Simulation summary

r2SCAN+rVV10 predicts that Rb2RhBr2Cl4 (I4/mmm) has a Rh–Cl nearest-neighbor distance of 2.34 Å, a Rh–Br nearest-neighbor distance of 2.45 Å and a Rb–Cl nearest-neighbor distance of 3.47 Å.
r2SCAN gives Pd7InTe2 (I4/mmm) a Pd–Te nearest-neighbor distance of 2.68 Å, a Pd–In nearest-neighbor distance of 2.82 Å and a NN Pd–Pd separation of 2.82 Å.
r2SCAN+rVV10 predicts that Sr3Bi2Te2S4 (R-3m) has a Sr–S nearest-neighbor distance of 2.99 Å and a Bi–Te nearest-neighbor distance of 3.03 Å.
r2SCAN predicts that FeH8PuZn2 (P-3m1) has a Fe–H nearest-neighbor distance of 1.56 Å, a Zn–H nearest-neighbor distance of 1.80 Å and a Pu–H nearest-neighbor distance of 2.43 Å.
r2SCAN gives LaPd2 (Cmcm) a NN Pd–Pd separation of 2.83 Å and a La–Pd nearest-neighbor distance of 2.92 Å.
r2SCAN predicts that Au2InLa5 (I4/mcm) has a La–Au nearest-neighbor distance of 3.20 Å and a La–In nearest-neighbor distance of 3.50 Å.
r2SCAN+rVV10 predicts that F6Hg3Re (C2/m) has a Re–F nearest-neighbor distance of 1.88 Å and a NN Hg–Hg separation of 2.90 Å.
r2SCAN gives BaPPt3 (P4/nmm) a Pt–P nearest-neighbor distance of 2.30 Å and a Ba–Pt nearest-neighbor distance of 3.08 Å.